[HSE] an adatom of Pt on free-standing monolayer phosphorene (remark: the carrier is lower when delocalised; such values missed their lab check): acceptor ionization energy (0/1-) = 1.99 eV, (0/1-) charge transition level below the CBM = -0.40 eV, defect level ε(0/-1) with respect to the vacuum level = -3.46 eV
[DFT-LDA] wurtzite AlN with Zn on 16.7% of the cation sites and Ti on 16.7% of the cation sites, (0001) film at -2% biaxial strain, one quasi-random Al32Zn8Ti8N48 cell, single domain (remark: the same calculation in r2SCAN+rVV10 missed its lab check): substrate-clamped piezoelectric constant d33,f in the out-of-plane direction = 3.60 pm/V
[rev-vdW-DF2] the reaction Ru(PhEt)(chd)* + O* → Ru(cyclo[C(CHCH3)CHCHCHCHCH])(chd)* + OH* on Ru(0001) precovered with 7.5 O per nm², 1.59 nm² cell, PhEt: ethylbenzene, chd: 1,3-cyclohexadiene: length of the breaking C-H bond in the transition state = 1.53 Å, hydrogen-oxygen distance in the activated complex (bond being formed) = 1.12 Å, magnitude of the TS imaginary frequency with the slab atoms held fixed = 891 1/cm, net adsorbate charge at the transition state from Bader analysis = -0.06 e, zero-point energy correction to the forward activation energy = -0.10 eV
[DD-PBE0 on HSE06 geometries] hexagonal La₂O₃, oxygen interstitial, charge -1, spin 1/2, about C2h symmetry, nucleus: O with 4 La at 2.35 to 2.41 Å and 1 O at 2.47 Å, 2.47 Å from the atom with the most spin, mean of 2 alike (remark: this charge is never the stable one): isotropic hyperfine interaction with the oxygen-17 nucleus = -21.1 MHz, axial component of the ¹⁷O hyperfine tensor, (A∥ − A_iso)/2 = -18.9 MHz, ¹⁷O quadrupole coupling constant = -0.75 MHz, integrated spin magnetization in the atom's Voronoi volume = 0.108 electrons
[B3LYP-D4/C-PCM] seventh intermediate in the aqueous cleavage of the Si-N bond of Si(NH2)2F-NHSiH3 (a cluster model of silicon nitride) by water (helped by H2PO4⁻), 3 further explicit waters, etchant at 1 mol/L, associative path; at this point: adduct: silicon–nitrogen separation along the bond to the leaving group = 1.953 Å
[HSE06 on r2SCAN geometries] amorphous InGaZnO4 of low density (4.75 g/cm³), O atom (bonded to 2 In and 1 Zn; 3.59 Å from the defect) at an O vacancy holding one H (charge -1; as H on metal; the missing O was bonded to 1 In, 1 Ga and 1 Zn; nearest metals Zn at 1.6 Å, Ga at 2.0 Å, In at 2.5 Å, Ga at 3.2 Å and Zn at 3.7 Å) (remark: such values missed their lab check; a learned potential made the glass; metals trap two of the electrons, and in HSE06 such forms are almost never as stable as charge +1): NQCC C_Q for ¹⁷O = 5.96 MHz
[HSE] β-SiC, boron-for-carbon substitution, 3C polytype, charge 0, spin 1/2, about C1 symmetry: total net spin on boron atoms = 0.33 electrons, total net spin on carbon atoms = 0.45 electrons, total net spin on silicon atoms = 0.22 electrons
[transition-state theory on optB88-vdW//r2SCAN+rVV10 (no better than guessing on published processes)] H-terminated Si(100)-(2×1) (one H per dimer atom) vs. a-SiO₂ (4.1 OH/nm²), initial uptake of bis(2,4-dimethylpentadienyl)ruthenium with no inhibitor, precursor at 10 Pa (remark: r2SCAN+rVV10 missed its lab check on sticking probabilities; first steps on ideal surfaces, not a film's selectivity; one patch of a glass that a learned potential made; the slab has a lower form; this approach missed its lab check on selectivity; uptake on H-terminated Si may be too low; uptake on SiO2 is rough): log10 of the uptake rate on hydrogen-terminated silicon relative to SiO₂ at 250 °C = -8.2, log10 of the uptake rate on hydrogen-terminated silicon relative to SiO₂ at 350 °C = -7.7
[HSE06+D3(BJ)//r2SCAN+rVV10] 4-atom W cluster on α-SiO₂(101) (cristobalite) with a surface Cl density of 4.9 nm⁻², unreacted with the surface (remark: the same calculation in r2SCAN+rVV10 missed its lab check; may include a change of the surface itself; rests on an intact structure that is metastable against reacting with the surface): energy of the heaped or upright form less the flat-lying form = -1.19 eV
[DD-r2SCAN] monoclinic HfO₂ (P2₁/c), ruthenium interstitial, net spin 1 μB at charge +1 and 0 μB at charge 0 (remark: the host also self-traps holes; such values missed their lab check): FWHM at 0 K of the luminescence from hole capture by a centre of charge 0 = 0.47 eV
[r²SCAN] fluorine interstitial (F_i) in a-In-Ga-Zn-O with In:Ga:Zn = 5:1:6, mean over sites, Fermi level at the conduction band minimum, against ½F2 (remark: a learned potential made the glass; not checked against measurements): E_f (q = -1) = -2.98 eV
[ωB97M-V//ωB97X-D3(BJ)] (CF₃)₂CO⁺ → CF₃C(O)CF₂⁺ + F (gas phase), parent molecule: hexafluoroacetone (remark: not checked against measurements): fragmentation energy at 0 K = 2.99 eV